First-principles data

Within DFT-r2SCAN, orthorhombic iron gallium nitride Fe2Ga3N5 (space group Cmc21) is found to have a magnetic moment of 0.00 μB/atom.